DFT results

Dy-BTC (C<sub>9</sub>H<sub>3</sub>DyO<sub>6</sub>) | r2SCAN+rVV10 | m*<sub>DOS</sub> (electrons) 8.2 mₑ | conduction band effective density of states N<sub>c</sub> at room temperature 5.9e+20 per cm³ | energy offset of the second conduction band from the first 0.00 eV | m<sub>h</sub>* 29 mₑ | m<sub>h</sub>* (DOS) 13 mₑ | effective DOS N<sub>v</sub> (T = 300 K) 1.1e+21 per cm³
Li<sub>5</sub>Ce<sub>5</sub>Si<sub>4</sub>N<sub>12</sub> in #117 | r²SCAN | formation energy relative to the convex hull 11 meV atom⁻¹ | E<sub>coh</sub> 5.37 eV/atom | theoretical density 5.08 g/cm3
KAg<sub>2</sub>OsCl<sub>8</sub> in #2 | r2SCAN+rVV10 | splitting between the top valence band and the next same-spin band 0.02 eV
HoBi(AsO<sub>4</sub>)<sub>2</sub> in #119 | r2SCAN shifted to the HSE06 gap (remark: 4f levels left out) | energy at which direct absorption first reaches 1 per micrometre 4.72 eV | calculated energy difference ΔE (absorption onset minus band gap) 0.00 eV | energy at which direct absorption first reaches 10 per micrometre 5.10 eV | α at 589 nm (direct transitions only) 0.00 per μm | ideal solar conversion efficiency of a 0.5 micron thick PV cell without phonon-assisted absorption 0.0 %